Simulation summary

wurtzite-type GaN with zinc substituted on 4.17% and germanium on 4.17% of the cation sites (stress-free, one quasi-random Ga44Zn2Ge2N48 cell) was studied in DFT-r2SCAN (remark: the same calculation in r2SCAN+rVV10 missed its lab check), where its optical dielectric constant normal to the c-axis equals 5.42 and its high-frequency relative permittivity ε_∞ along c equals 5.59.
Within LAK, oxygen vacancy in TiN(001)/m-ZrO₂(010)/TiN(001) stack with 5.5 extra O atoms per nm² (2.0 Å from the electrode's outer plane at interface 1, at a site bonded to 1 Ti + 2 Zr, 9.2×10¹³ per cm²) (remark: one site in one model; the defect moves or rebonds away from this site; includes another atom's leaving its site) is found to have a defect-induced gain in Bader electrons of the electrode of 1.10.
RhSi (Pnma) (0.2 at.% excess Rh) was studied in PBEsol + dilute-defect thermodynamics (remark: the same calculation in r2SCAN missed its lab check on diffusion in compounds; a lower path may exist), where its Q_eff for Rh vacancy-mediated diffusion, ∥ b, 300 °C (E_f + E_m) equals 6.54 eV, its effective activation energy for diffusion along b via the Rh antisite-vacancy pair at 300 °C (formation + migration) equals 1.10 eV, its effective activation energy for diffusion along b via the Si antisite-vacancy pair at 300 °C (formation + migration) equals 11.97 eV and its effective E_a of diffusion by the divacancy mechanism at 300 °C, b direction, sum of formation and migration energies equals 5.03 eV.
oxygen vacancy in amorphous indium–zinc oxide (In:Zn atomic ratio 1:2) (mean over sites) was studied in r2SCAN + transition-state theory (remark: a learned potential made the glass; not checked against measurements), where its log10 of the vacancy hop rate (s⁻¹), lowest-barrier hop, charge state +2, 100 °C equals 6.7, its log10 of the vacancy hop rate (s⁻¹), lowest-barrier hop, charge state +2, 250 °C equals 8.6 and its log10 of the vacancy hop rate (s⁻¹), lowest-barrier hop, charge state +2, 400 °C equals 9.6.
Within ωB97M-V/SMD//B3LYP-D4, the oxidative attack of H₂O₂ on the Si–Si bond of SiH(SiH₃)₂–SiH₃ (a cluster representing silicon) in water (3 further explicit waters, etchant at 1 mol/L, multistep oxidation) (remark: this method missed its lab check) is found to have an electronic energy of the entrance-channel complex relative to the separated-reactant asymptote of -22.7 kJ/mol, an E_elec rel. to isolated reactants (TS1, Si-O formation, 2 × H transfer) of 51.5 kJ/mol, an electronic energy of the intermediate relative to the separated reactants (with the bond whole) of 49.5 kJ/mol, an electronic energy of the second transition state relative to the separated reactants (Si-O forms, Si-Si breaks, O-O breaks and H transfer) of 79.0 kJ/mol and an electronic energy change from the isolated reactants to the product complex of -508.8 kJ/mol.
Within DFT-r2SCAN, an O atom (bonded to 1 In, 1 Ga and 1 Zn; 3.44 Å from the defect) at an O vacancy (charge +2; the missing O was bonded to 2 In and 2 Zn; nearest metals Zn at 2.2 Å, In at 2.3 Å, In at 2.4 Å, Zn at 2.5 Å and Zn at 3.4 Å) in amorphous InGaZnO4 (remark: not checked against measurements; a learned potential made the glass; without the cell's charged background, about 0.2 eV higher per unit of positive charge; with the core hole its sign may differ) is found to have an O 1s binding energy shift in the initial-state approximation, relative to the O mean in the pristine film of -0.09 eV and an O 1s binding energy shift in the initial-state approximation, relative to the same atom without the defect of 0.24 eV.
One CH4 molecule in a-SiO₂ after densification (at one cell's lowest site, centred 2.84 Å from the nearest atom of the undisturbed glass, closest contact H to O 2.25 Å) was studied in r2SCAN on r2SCAN+rVV10 geometries (remark: not checked against measurements; the glass is a bond-switching model), where its E(host + dissolved gas) − E(host) − E(free gas) equals 0.44 eV.
ZrPtGe (Pnma) (r2SCAN structure, axes b < a < c) was studied in LAK + Boltzmann transport with a constant mean free path (remark: not checked against measurements; its Fermi surface is small, so slight doping could change this greatly), where its orbital contribution to the transverse MR ratio (3-axis avg., B·λ = 100 T·nm) equals 5.1 %, its orbital contribution to the transverse MR ratio (3-axis avg., B·λ = 1000 T·nm) equals 180 %, its orbital Δρ/ρ (B ∥ I, three-axis average, Bℓ = 100 T nm) equals 0.97 % and its orbital Δρ/ρ (B ∥ I, three-axis average, Bℓ = 1000 T nm) equals 15 %.
An interstitial Ru atom in 2H-MoSe₂ (P6₃/mmc) was studied in r2SCAN+rVV10, where its ruthenium Bader net charge at a total defect charge of +2 equals 0.52 e, its ruthenium Bader net charge at a total defect charge of -1 equals 0.12 e and its ruthenium Bader net charge at a total defect charge of -2 equals 0.04 e.
a regular Si-Ge bond near the interface of SiO2 on Ge(001) (0.2 Å into the amorphous SiO2 from interface 2, total charge 0, reaction: Si-Ge + H2 → Si-H + H-Ge) was studied in HISS (remark: one path at one site in one model; not checked against measurements), where its E_TS − E(site⁰) − E(H₂, gas) equals 2.43 eV and its E_FS relative to neutral site + H₂(g) equals 0.91 eV.
the reaction Ir(CH2CHCH2)2* → Ir(CH2CHCH2)(CH2CCH2)* + H* on Ir(211) was studied in optB88-vdW//rev-vdW-DF2 (remark: this method puts whole depositions too far uphill), where its ΔE of reaction with adsorbates at infinite separation equals -0.27 eV.
Within a collision-limit estimate on CCSD(T)//PBE0-D3(BJ) with Lindemann falloff, the gas-phase reaction AlF2I → AlFI + F (remark: not checked against measurements) is found to have a log₁₀ k_ub (s⁻¹), upper bound at T = 300 °C and p(N₂) = 100 Pa of -43.7.
Within r2SCAN+rVV10//rev-vdW-DF2, splitting of COOH* into co-products CO* and OH* on the (111) face of platinum (remark: not checked against measurements) is found to have a ΔE of reaction with adsorbates at infinite separation of 0.07 eV.
Within PBE0-D3(BJ), the gas-phase reaction MoEtCl5 → MoCl5 + Et is found to have a bond-breaking enthalpy at 298 K of 43.0 kJ/mol and a reaction entropy change at 298 K, 1 bar of 189 J/(mol K).
the surface step Ru(CH₃)Cl₃* + H* ⟶ RuCl₃* + CH₄* on RuAl(100) terminated by Al was studied in rev-vdW-DF2 (remark: this method puts whole depositions too far uphill; a bond is so stretched that an adsorbate may be little more than its pieces), where its ΔE of reaction with adsorbates at infinite separation equals 0.21 eV.
Within ωB97M(2) with measured sublimation enthalpies, the reaction Ni(tmeda)Cl2(g) + [Al(N(CH3)2)3]2(g) → Ni(s) + 2 Al(N(CH3)2)2Cl(g) + tmeda(g) + 2 CH3NCH2(g) + H2(g) (tmeda: tetramethylethylenediamine) (remark: the same calculation in ωB97M-V missed its lab check) is found to have a heat of reaction at 298 K (ΔH) of 3.95 eV.
Within r2SCAN + T-matrix and Boltzmann transport, an In atom occupying a Si lattice site in 3C-SiC (F4̄3m) (charge -1, no free-carrier scattering, 1e20 defects/cm³) (remark: this method missed its lab check on dopants that give free carriers; may not be converged in the phonon mesh) is found to have a κ_lat at 300 K with the defects modeled as pure mass disorder of 213 W/m-K.
Within rev-vdW-DF2//r2SCAN+rVV10, pentakis(dimethylamido)tantalum adsorbed on a-Al₂O₃ with an OH site density of 7.2 sites/nm² (1.11 nm² cell) (remark: not checked against measurements; crowded by its periodic images; includes a rearrangement of the surface; one patch of a glass that a learned potential made; the slab has a lower form) is found to have a molecular adsorption energy, E(surface + molecule) − E(surface) − E(molecule) of -1.31 eV.
thermal ALD of RuSi using Ru(CO)₅ followed by SiH₃CH₃ on Ru/Si-terminated CsCl-type RuSi(110) (doses: 10 Pa for 2 s then 100 Pa for 10 s, with 5 s purges) was studied in a mean-field microkinetic model on optB88-vdW//rev-vdW-DF2 (worse than guessing on published processes) (remark: this model missed its lab check; growth from the precursor alone may be false; the model has no sink for the precursor's carbon, so any that stays limits growth; saturation is unsure, as dense layers rebuild the surface; unlimited, CVD-like growth from an endless supply of gas, off the film's composition, with solid C favoured; not yet steady), where its net GPC (Ru, 100 °C) equals 1.1 atoms/nm² and its net GPC (Si, 100 °C) equals 0.027 atoms/nm².
The reaction RuO4 → RuO4* (in which the surface's Si-N bond parts) at a full inhibitor layer of hexafluoroacetylacetone (enol) (bound by Hhfac + NH2* → C5HO2F6* + NH3; 1.7 per nm²), less one molecule per cell, on amorphous Si3N4 with 4.3 NH2 and 4.3 NH per nm² (1.16 nm² cell, gas at 10 Pa) was studied in transition-state theory on r2SCAN+rVV10 (remark: not checked against measurements; a structure isn't fully relaxed; from a constrained structure, not a true saddle; its edge-sharing tetrahedra may be unusually reactive; one patch of a glass that a learned potential made; the slab has a lower form; with estimated vibrations), where its log10 of the pre-exponential factor for the reaction from the adsorbed state in s⁻¹ at 250 °C equals 12.3 and its log10[k(250 °C)/s⁻¹] for the adsorbed precursor state reacting equals -19.1.
the cyclo[C(CHCH₃)CHCHCHCH] ring adsorbed on Si-terminated IrSi(011) (b < a < c setting) was studied in rev-vdW-DF2, where its ΔZPE of adsorption equals 0.05 eV, its net adsorbate charge (Bader partitioning of the electron density) equals -1.08 e, its work-function difference between the surface with and without the adsorbate, one adsorbate per 1.57 nm² equals -0.33 eV and its highest-frequency harmonic mode of the adsorbate equals 3118 cm^-1.
the monoanion [AsO₂(C₂H₃O₂)(OH)]⁻ in water solution (distorted tetrahedral, singlet, ligand bound by 1 carboxyl O; ligand, in any protonation state: acetate) was studied in ωB97M-V/SMD//B3LYP-D4 with no outer waters, where its As–O(carboxyl) Wiberg bond index equals 0.54, its Wiberg bond index (WBI) of the As–oxo bond equals 1.15 and its bond order between arsenic and coordinated OH⁻ from Wiberg analysis equals 0.72.
Within r2SCAN+rVV10, tetragonal (P42/nmc) Hf0.5Zr0.5O2 with Si on 6.25% of the cation sites (clamped to the polar phase's (111) plane at -2% biaxial strain, in its own lowest orientation, one quasi-random Hf15Zr15Si2O64 cell) (remark: the tetragonal cell is distorted, and is tetragonal only on average) is found to have an effective coordination number of Si of 4.0, an average bond length of Si of 1.668 Å, an effective coordination number of Hf of 6.3, an average bond length of Hf of 2.114 Å, an effective coordination number of Zr of 6.7 and an average bond length of Zr of 2.145 Å.
Within ωB97M-V//ωB97X-D3(BJ), gaseous PbH2 (name: lead dihydride) is found to have a proportion of Pb 6p character in the vertically ionised molecular orbital of 52 %, a proportion of H 1s character in the vertically ionised molecular orbital of 30 %, a proportion of Pb 6s character in the vertically ionised molecular orbital of 15 % and a root-mean-square (RMS) radius of the orbital from which the electron is removed in vertical ionization of 1.8 Å.
the fourth transition state in the aqueous cleavage of the Si-Ge bond of SiH3-GeH3 (a cluster model of SiGe) by F⁻ (3 further explicit waters, etchant at 1 mol/L, associative path; at this point: H transfer) was studied in ωB97M-V/SMD//B3LYP-D4, where its central Si atomic charge (IAO) equals 1.06 e and its IAO partial charge of the leaving germanium atom equals -0.11 e.
Within DFT (LDA), wurtzite-type GaN with zinc substituted on 25% and zirconium on 25% of the cation sites (stress-free, one quasi-random Ga24Zn12Zr12N48 cell) (remark: not checked against measurements) is found to have a longitudinal acoustic velocity along c (open circuit) of 6.32 km/s.
wurtzite ZnO with Be on 25% of the cation sites ((0001) film at +3% biaxial strain, one quasi-random Zn36Be12O48 cell) was studied in r2SCAN+rVV10 (remark: not checked against measurements), where its κ_⊥ (static, perpendicular to c, fixed strain) equals 9.67 and its c-axis static dielectric constant, strain-clamped equals 10.34.
substitutional Cl at the Ti site 0.2 Å below the Si/Ti-terminated Ti₅Si₃(0001) surface (Cl relaxes off the site) was studied in r2SCAN+rVV10 on rescaled rev-vdW-DF2 geometries (remark: the same calculation in rev-vdW-DF2 missed its lab check on pure metals; the slab may have a lower magnetic state), where its reaction energy for substituting Cl for Ti, consuming HCl(g) and yielding ½ H₂(g) and Ti(s) equals -0.62 eV.
Within rev-vdW-DF2, the reaction N2H4* + O* → NH2NH* + OH* on Mo(110) (remark: this method missed its lab check; the barrier may be too low, as DFT didn't follow the whole path) is found to have an activation energy relative to the separately adsorbed reactants of 0.69 eV.
An O atom (neighbours Zn at 2.05 Å (which has 4 O), Ga at 2.08 Å (4 O), In at 2.16 Å (6 O), In at 2.19 Å (6 O); 3.81 Å from the defect) at interstitial H (charge -1; as H on metal; nearest metals Ga at 1.8 Å, In at 2.1 Å, Zn at 2.6 Å, Zn at 2.7 Å and In at 3.0 Å) in amorphous In-Ga-Zn oxide (In:Ga:Zn = 2:1:1) was studied in DFT-r2SCAN (remark: such values missed their lab check; a learned potential made the glass; usually not the lowest form at this charge), where its NQCC C_Q for ¹⁷O equals 1.35 MHz and its EFG asymmetry parameter η equals 0.14.
Within DFT-PBEsol, vacancies created by randomly removing N atoms in TaN (Fm3̄m) (12.0 per 100 lattice sites, or 24% of the N sites) (remark: the perfect host distorts too) is found to have a N(E_F) of 0.37 states/(eV atom).
gadolinium-doped ZrO₂ in the polar Pca2_1 phase, Gd on 6.25% of cation sites with compensating V_O on 1.56% of O sites ((001) film at -1% biaxial strain, one quasi-random Zr30Gd2O63 cell, single domain, axis 1 the long one and 3 along the polarization as counted from fluorite) was studied in DFT-PBEsol (remark: not checked against measurements), where its elastic stiffness coefficient c11 (Voigt notation) equals 364 GPa, its elastic stiffness coefficient c22 (Voigt notation) equals 375 GPa, its elastic stiffness coefficient c33 (Voigt notation) equals 388 GPa, its elastic stiffness coefficient c23 (Voigt notation) equals 141 GPa, its elastic stiffness coefficient c13 (Voigt notation) equals 128 GPa and its elastic stiffness coefficient c12 (Voigt notation) equals 169 GPa.